Density, by material and method

CuBr2 (C2/m). Calculations give 4.53 g/cm³ with r2SCAN, 4.93 g/cm³ with r2SCAN+rVV10, 4.85 g/cm³ with r2SCAN+D4, 5.05 g/cm³ with HSE06+D3 and 5.027 g/cm³ with r2SCAN+D3(BJ). Experiment gives 4.71 g/cm³ (293 K), 4.77 g/cm³ (monoclinic), 4.72 g/cm³ (298 K) and 4.8 g/cm³.

SrB4O7 (Pmn21). Calculations give 4.02 g/cm³ with HSE06, 4.08 g/cm³ with r2SCAN0, 4.01 g/cm³ with r2SCAN and 4.05 g/cm³ with r2SCAN+rVV10. Experiment gives 4 g/cm³.

PrBr3 (P63/m). Calculations give 5.22 g/cm³ with r2SCAN+rVV10. In the lab it is 5.25 g/cm³, 5.26 g/cm³, 5.28 g/cm³ (hexagonal, 298 K) and 5.31 g/cm³ (from lattice constants).

SnS2 (P-3m1). Calculations give 3.81 g/cm³ with HSE06. In the lab it is 4.5 g/cm³ (hexagonal).

C14 ReBe2. Calculations give 11.61 g/cm³ with r2SCAN, 11.48 g/cm³ with PBE and 11.7 g/cm³ with PBEsol. Experiment gives 11.632 g/cm³ (X-ray density).

Na2TeO4 (Pbcn). Calculations give 4.32 g/cm³ with HSE06, 4.22 g/cm³ with revTPSS, 4.34 g/cm³ with r2SCAN and 4.4 g/cm³ with r2SCAN+rVV10. Measurements give 4.28 g/cm³ (orthorhombic, measured density).

LiCdBO3 (P-1). Calculations give 4.448 g/cm³ with HSE06, 4.29 g/cm³ with PBE, 4.5 g/cm³ with r2SCAN, 4.53 g/cm³ with r2SCANh and 4.62 g/cm³ with HSE06+D3. Measurements give 4.5 g/cm³ (α, triclinic).

cubic PbF2. Calculations give 8.294 g/cm³ with LDA, 7.56 g/cm³ with PBE, 7.84 g/cm³ with r2SCAN, 7.72 g/cm³ with HSE06 and 7.959 g/cm³ with PBEsol. Experiment gives 7.77 g/cm³ (β, fluorite), 7.79 g/cm³ (fluorite, single crystal, 300 K, X-ray density) and 7.762 g/cm³ (CaF2 type, powder, 310 K, X-ray diffraction).